WCrGe$_{2}$Si$_{2}$ [Amm2], (010) surface plane, 9.1 Å film / DFT-PBE (remark: doubtful) / work function: 4.4 eV
Sr2ZrSnO6 [P4/mbm], (100) surface, 5.8 Å film / HSE03 / ionization potential: 6.3 eV
hexagonal antiperovskite LiBa$_{3}$N, neutral vacant Li site (Va$_{\mathrm{Li}}$), 30-atom cell, from the pure elements / r2SCAN+rVV10 (remark: doubtful: it includes the strain energy of another functional's geometry) / formation energy: 0.4 eV
vaesite (nickel disulfide), neutral vacant Ni site (Va$_{\mathrm{Ni}}$), 24-atom cell, Ni-rich / DFT-PBEsol / formation energy: 1.1 eV